Formula, Space group, System, Method, Remark, Result
cubic Cu7Si, #225, S interstitial, r²SCAN, -, volume that one added S atom takes up 24.0 Å³; change of the cell's net moment with one S atom added 0.00 μB
orthorhombic SiSr2Zn, #38, -, r²SCAN, the magnetic order is undecided, net moment 0.06 μB per atom
cubic Ge2O7Sc2, #227, -, HSE06, -, theoretical least direct gap 5.71 eV
monoclinic Sb3Te6Y(10-1) surface, #11, -, r2SCAN+rVV10, -, surface energy 0.24 J/m²
monoclinic Cl9CsZr2, #13, start: r²SCAN, G0W0@r2SCAN, -, least direct gap by G0W0 from r2SCAN 6.23 eV; excess of the least direct gap over the band gap by G0W0 from r2SCAN 0.07 eV
tetragonal Sb5Si3Zr4, #115, -, r²SCAN, -, density 6.87 g/cm³; energy above competing phases 27 meV/atom; cohesive energy 4.75 eV/atom; states at Fermi level 0.29 per eV per atom
orthorhombic Ag3AsS4, #31, N interstitial, the study of a defect in DD-RSH-CAM (with r2SCAN's lattice and size correction), -, "defect's deepest level by DD-RSH-CAM, from the nearer band edge 0.52 eV"
rhombohedral F6PtZn, #148, -, r²SCAN, -, net moment 0.00 μB per atom
Nb7Rh, R-3m, -, r²SCAN, -, volume 17.4 Å³ per atom
orthorhombic InS3Sc, #36, "gap: HSE06, wavelength: 589, thickness: 500", "r2SCAN with independent particles and HSE06's gap, where absorption reaches 1 per μm", "by direct transitions alone, 0.26 eV above the indirect gap", photon energy at which absorption reaches 1 per μm 3.05 eV
kotoite (B2Mg3O6), -, "neutral missing O atom, O-rich", r²SCAN, -, defect formation energy 6.95 eV
monoclinic FMo12N8, #8, no spin, r²SCAN, -, energy of formation -0.44 eV per atom
BiScS3, R3c, -, HSE06, -, theoretical least direct gap 2.46 eV
orthorhombic S3Sc2, #70, -, "G0W0@r2SCAN, before the exciton", -, "theoretical band gap by G0W0, before the exciton 2.51 eV"
ZrGeTe3, Pnma, -, r2SCAN+rVV10, -, density 5.71 g/cm³; energy above competing phases 57 meV/atom; cohesive energy 4.13 eV/atom
orthorhombic LuPt2Si(301) surface, #62, -, GGA-PBEsol, -, surface energy 1.77 J/m²
In4Te3, Pnnm, -, r²SCAN, -, electronic permittivity by r2SCAN 17.01
rhombohedral C2TaTi, #166, Se in dilute solid solution, r²SCAN, -, heat of solution of Se on C's site 1.94 eV; heat of solution of Se on C's site at saturation 3.39 eV; change of volume by one atom of Se on C's site 13.5 Å³
tetragonal HfLaPt(001) surface, #129, -, r²SCAN, -, work function 2.38 eV
tetragonal Al4Am2CoGe2, #139, -, r²SCAN, -, energy of formation -0.57 eV per atom
trigonal Hf6N(11-22) surface, #163, -, r²SCAN, -, work function 3.89 eV
hexagonal MgN2Zr, #194, -, HSE06, -, theoretical least direct gap 2.07 eV; theoretical band gap with spin-orbit coupling 1.09 eV
CdGa4Sb4Se, R3m, -, G0W0@r2SCAN (with r2SCAN's spin-orbit coupling added), -, theoretical least direct gap by G0W0 with spin-orbit coupling 0.53 eV; theoretical excess of the least direct gap over the band gap by G0W0 with spin-orbit coupling 0.00 eV
tetragonal ordered Mg0.2Hg0.4Cd0.4Te, #119, K interstitial, r2SCAN+rVV10, -, volume that one added K atom takes up 28.6 Å³; change of the cell's net moment with one K atom added 0.00 μB